Compound & Symmetry & Method & Remark & BN–BP mixing energy (Fmm2 endmembers as reference) [meV per atom] \\
\hline
orthorhombic B$_4$PN$_3$ & No. 44 & RPA@r2SCAN & doubtful: the cell and its end members may not have kept one structure & 295.2 \\
orthorhombic B$_2$PN & No. 38 & hybrid DFT (HSE06) & doubtful: it includes the strain energy of another functional's geometry & 428.9 \\